When Mn in place of one Cu atom in the top plane of the Cu(110) surface is calculated with rev-vdW-DF2 (remark: this method missed its lab check on pure metals), the substitution energy (Mn taken from a free Mn atom, Cu returned to solid Cu) is -3.37 eV and the segregation energy (from the like site 3.7 Å deep, negative if this site is favored) is 0.00 eV.
We ran BEEF-vdW on rescaled rev-vdW-DF2 geometries on one Ge atom filling a single Nb vacancy 1.2 Å beneath the Si-terminated (10-12) facet of NbSi2 (Ge moves off-site on relaxation) (remark: the same calculation in rev-vdW-DF2 missed its lab check on pure metals) and found that its substitution energy (Ge taken from solid Ge, Nb returned to solid Nb) is 2.16 eV and its segregation energy (from the like site 4.1 Å deep, negative if this site is favored) is -2.32 eV.
When O in place of one Ir atom 1.8 Å below the Ir(100) surface (O relaxes off the site) is calculated with RPBE on rescaled rev-vdW-DF2 geometries (remark: the same calculation in rev-vdW-DF2 missed its lab check on pure metals; the real surface reconstructs, unlike this one; metastable, as the impurity lies over 1 eV lower away from the site), the substitution energy (O taken from gaseous H2O minus H2, Ir returned to solid Ir) is 4.44 eV and the segregation energy (from the like site 3.8 Å deep, negative if this site is favored) is -0.14 eV.
We ran rev-vdW-DF2 on Zn in place of one Al atom in the top plane of the Al-terminated Al3Ta(110) surface (remark: this method missed its lab check on pure metals) and found that its substitution energy (Zn taken from solid Zn, Al returned to solid Al) is 0.17 eV and its segregation energy (from the like site 5.3 Å deep, negative if this site is favored) is -0.24 eV.
When Ta in place of one Zr atom 4.6 Å below the Si-terminated ZrSi2(021) surface (axes c < a < b) is calculated with r2SCAN+rVV10 on rescaled rev-vdW-DF2 geometries (remark: the same calculation in rev-vdW-DF2 missed its lab check on pure metals), the substitution energy (Ta taken from solid Ta, Zr returned to solid Zr) is 1.11 eV.
When Rh substituting for one Sc atom at a depth of 2.6 Å in Al/Sc-terminated Al3Sc(111) is calculated with BEEF-vdW on rescaled rev-vdW-DF2 geometries (remark: the same calculation in rev-vdW-DF2 missed its lab check on pure metals), the substitution energy (Rh taken from solid Rh, Sc returned to solid Sc) is 0.28 eV and the segregation energy (from the like site 4.9 Å deep, negative if this site is favored) is -0.62 eV.
We ran BEEF-vdW on rescaled rev-vdW-DF2 geometries on substitutional B at a lattice site 4.5 Å below the stepped Rh(211) surface (B moves off-site on relaxation) (remark: the same calculation in rev-vdW-DF2 missed its lab check on pure metals) and found that its substitution energy (B taken from gaseous BH3 minus 3/2 H2, Rh returned to solid Rh) is 0.27 eV.
We ran BEEF-vdW on rescaled rev-vdW-DF2 geometries on substitutional Ni at a top-layer Si site of the Si-terminated C54-TiSi2(111) surface (cell edges a₀ < b₀ < c₀) (remark: the same calculation in rev-vdW-DF2 missed its lab check on pure metals; the clean surface is partly reconstructed) and found that its substitution energy (Ni taken from ferromagnetic solid Ni, Si returned to solid Si) is 0.76 eV and its segregation energy (from the like site 4.4 Å deep, negative if this site is favored) is 0.08 eV.
When S in place of one Ir atom 0.3 Å below the Al/Ir-terminated IrAl(110) surface (S relaxes off the site) is calculated with BEEF-vdW on rescaled rev-vdW-DF2 geometries (remark: the same calculation in rev-vdW-DF2 missed its lab check on pure metals; metastable, as the impurity lies lower away from the site), the substitution energy (S taken from gaseous H2S minus H2, Ir returned to solid Ir) is 0.21 eV and the segregation energy (from the like site 4.4 Å deep, negative if this site is favored) is -3.68 eV.
When Br substituting for one Co atom at a depth of 4.1 Å in Al/Co-terminated CoAl(110) is calculated with rev-vdW-DF2 (remark: this method missed its lab check on pure metals), the substitution energy (Br taken from gaseous HBr minus ½ H2, Co returned to ferromagnetic solid Co) is 5.45 eV.
We ran r2SCAN+rVV10 on rescaled rev-vdW-DF2 geometries on Ni in place of one Co atom 1.9 Å below the Co/Si-terminated CoSi2(110) surface (remark: the same calculation in rev-vdW-DF2 missed its lab check on pure metals) and found that its substitution energy (Ni taken from ferromagnetic solid Ni, Co returned to ferromagnetic solid Co) is -0.21 eV and its segregation energy (from the like site 3.8 Å deep, negative if this site is favored) is -0.05 eV.
We ran r2SCAN+rVV10 on rescaled rev-vdW-DF2 geometries on a single In dopant replacing a host atom 3.9 Å under the Pd(100) surface (remark: the same calculation in rev-vdW-DF2 missed its lab check on pure metals) and found that its substitution energy (In taken from gaseous InH3 minus 3/2 H2, Pd returned to solid Pd) is -4.19 eV.